Calculated properties

According to HSE06, Cl3 Ge1 H3 S1 in Cm has a calculated bandgap of 2.8 eV.
According to r2SCAN+rVV10, Te8 Zr5 in C2/m has a ρλ along the worst axis of 107 ×10⁻¹⁶ Ω m².
According to r²SCAN, PtCu6Au5 in Immm has a density of states at the Fermi level with spin-orbit coupling of 0.24 per eV per atom.
At the r2SCAN+rVV10 level, KAmPo2 in R-3m shows an unscreened plasma frequency of 1.90 eV, a root mean square (RMS) electron velocity on the Fermi surface of 2.49 ×10⁵ m/s, a ρ·λ of 37.6 ×10⁻¹⁶ Ω m², a lowest free-carrier plasma energy of 0.13 eV, a maximum Drude plasma frequency of 2.33 eV and a best-axis ρλ of 25.2 ×10⁻¹⁶ Ω m².
According to r2SCAN+rVV10, Bi3 Ca1 Pd1 in Amm2 has a density of states at the Fermi level with spin-orbit coupling of 0.44 per eV per atom.
According to r²SCAN, Y(CH3ON)2(HCO2)3 in C2 has a C 2p PDOS per atom integrated over occupied states of 2.0, a DOS-weighted average of E − E_VBM over occupied C 2p states of -5.59 eV, an O 2p PDOS per atom integrated over occupied states of 4.7 and a DOS-weighted average of E − E_VBM over occupied O 2p states of -2.73 eV.
At the r2SCAN+rVV10 level, Al1 Cl2 F1 in Immm shows a CBM effective mass of 0.78 m_0.
According to r2SCAN+rVV10 shifted to the HSE06 gap, C20H13I in R-3 has an index of refraction at 589 nm for light polarized perpendicular to the c-axis of 1.88 and a c-axis refractive index at 589 nm of 2.09.